Calculated properties

scheelite scandium vanadate(001), film thickness 7.9 Å by r2SCAN -> surface energy per unit area 0.70 J/m2
NiNbP2 (space group P63/mmc), (11-20) surface, 8.4 Å film by PBEsol -> surface energy per unit area 2.17 J/m2
CdZn3Se2Te2 (space group R3m), (11-20) surface, 8.4 Å film by vdW-DF3-opt1 (remark: doubtful: it includes the strain energy of another functional's geometry) -> surface energy per unit area 0.39 J/m2
Ta5Fe (space group P4/mmm), (110) surface, 6.7 Å film by HISS (remark: doubtful: it includes the strain energy of another functional's geometry) -> surface energy per unit area 2.78 J/m2
ZrIr₄Sn₆(001) (space group I-42m, #121), film thickness 4.8 Å by r2SCAN -> surface energy per unit area 1.21 J/m2
HfFePtAl(110) (space group F-43m, #216), film thickness 10.9 Å by mBEEF (remark: doubtful: it includes the strain energy of another functional's geometry) -> surface energy per unit area 1.95 J/m2
CaVB₄(11-20) (space group P6/mmm, #191), film thickness 6.1 Å by HSE06 (remark: doubtful: it includes the strain energy of another functional's geometry) -> surface energy per unit area 2.29 J/m2
Pd₂Te(001) (space group I4/mmm, #139), film thickness 12.3 Å by rev-vdW-DF2 (remark: doubtful: it includes the strain energy of another functional's geometry) -> surface energy per unit area 1.35 J/m2
LuIrAl(10-10) (space group P-62m, #189), film thickness 6.0 Å by PBEsol -> surface energy per unit area 1.75 J/m2
TiTa₂W₄(001) (space group C2/m, #12), film thickness 7.1 Å by PET-MAD-S 1.6 (machine-learned potential) -> surface energy per unit area 3.79 J/m2
Sr2PtAl (space group R3m), (11-20) surface, 8.7 Å film by PBEsol -> surface energy per unit area 0.69 J/m2
Y₅NiSe₄(110) (space group I4/m, #87), film thickness 12.6 Å by MACE-MPA-0 (machine-learned potential) -> surface energy per unit area 0.65 J/m2
CaAgGe₂(010) (space group P2₁/m, #11), film thickness 4.2 Å by HSE06 (remark: doubtful: it includes the strain energy of another functional's geometry) -> surface energy per unit area 0.82 J/m2
TiPt₂CuAl₂(110) (space group P2/m, #10), film thickness 3.8 Å by r2SCAN -> surface energy per unit area 1.25 J/m2
Ti4Co3Pd (space group R-3m), (11-20) surface, 10.6 Å film by r2SCAN (remark: doubtful) -> surface energy per unit area 1.98 J/m2
In₂AlSb₃(010) (space group Imm2, #44), film thickness 20.3 Å by r2SCAN -> surface energy per unit area 0.46 J/m2